{"formula": "a-GaZnO (Ga:Zn = 1:2)", "case": "Ga atom (bonded to 4 O; 3.92 Å from the defect) at an O vacancy holding one H (charge +1; as H on metal; the missing O was bonded to 1 Ga and 3 Zn; nearest metals Ga at 1.8 Å, Zn at 2.3 Å, Zn at 2.4 Å, Zn at 2.5 Å and Zn at 3.6 Å)", "xc": "r2SCAN meta-GGA", "remark": "such values missed their lab check; a learned potential made the glass", "⁷¹Ga quadrupole coupling constant (C_Q) [MHz]": -9.7, "electric field gradient asymmetry parameter": 0.13}
{"formula": "charge-compensated Tb-doped tetragonal ZrO2 (P42/nmc) with Tb on 18.8% of cation sites and vacancies on 4.69% of O sites", "case": "stress-free, one quasi-random Zr26Tb6O61 cell", "xc": "DFT (PBEsol)", "remark": "not checked against measurements; nearer to cubic than to tetragonal", "shortest pseudocubic lattice parameter [angstrom]": 5.133, "pseudocubic lattice parameter bpc, with apc ≤ bpc ≤ cpc [angstrom]": 5.140, "longest cell edge in the pseudocubic setting [angstrom]": 5.140}